DFT results

YbSi (No. 63), +1.6% strain applied along the [100] axis by r2SCAN+D3(BJ) → average DOS within approximately ±0.2 eV of the Fermi level 0.305 states/eV per atom, ΔE vs. the undeformed cell 1.622 meV atom⁻¹, uniaxial stress (tension positive) 1.480 GPa
Y₂Ge₂Te₅ (No. 164) by PET-OMat-S (machine-learned potential) (remark: doubtful: it includes the strain energy of another functional's geometry) → formation energy -0.76 eV per atom